First-principles data

With optB88-vdW//rev-vdW-DF2, we obtain for CH<sub>3</sub>CH<sub>2</sub>I(ads) on PhEt/Ru(0001) (PhEt coverage 1.3 nm⁻²) (1.59 nm² cell, PhEt: ethylbenzene) (remark: the same calculation in rev-vdW-DF2 missed its lab check on clean surfaces) an E<sub>ads</sub> (negative if bound) of -1.24 eV. With rev-vdW-DF2, we obtain for H<sub>2</sub>O on the methylcyclopentadienyl-modified Ir(211) slab (initial MeCp surface density 1.6 per nm²) (1.82 nm² cell) (remark: this method missed its lab check on clean surfaces) an E<sub>ads</sub> (negative if bound) of -0.64 eV. Calculations on NF<sub>3</sub> adsorbed on the clean m-HfO<sub>2</sub>(001) surface (coverage 0.95 per nm², intact) with RPBE-D3//r²SCAN+rVV10 (remark: not checked against measurements; the surface is metastable, as it has a lower form; at best metastable, as a reacted form is lower in r2SCAN+rVV10) yield an adsorption energy E<sub>ads</sub> (negative = exothermic) of -0.12 eV. Calculations on Si<sub>2</sub>H<sub>6</sub> adsorbed on Ru/Si-terminated CsCl-type RuSi(110) precovered with 12.3 F per nm² (0.97 nm² cell) with optB88-vdW//rev-vdW-DF2 (remark: the same calculation in rev-vdW-DF2 missed its lab check on clean surfaces; the surface itself rearranges; the layer rearranges into a lower form than its reference; an adsorbed state may be short-lived; it may split as it lands; the layer has a lower arrangement that the search missed; may include a further rebuilding of the surface) yield an E<sub>ads</sub> (negative if bound) of -0.59 eV.